Ca2Ni3As (space group R-3m), +3.6% shear strain between [0001] and [11-20] | SCAN+rVV10 | DOS near EF (about ±0.2 eV): 0.543 states/eV per atom
Ru3Ir4Co (space group Amm2), +3% uniaxial strain along [100], other dimensions held | DFT (PBEsol) | DOS near EF (about ±0.2 eV): 1.127 states/eV per atom | strain energy: 20.57 meV atom⁻¹ | applied uniaxial stress (σ > 0 for tension): 15.79 GPa
zinc-blende ZnSe, initial structure: zinc blende | DFT (PBEsol) | calculated direct gap Eg,dir: 1.238 eV; vs lab value: band gap = 2.7 eV (p-type)
VAg3Te4 (space group P-43m, No. 215) | HSE06 hybrid DFT | enthalpy of formation: -0.3 eV atom⁻¹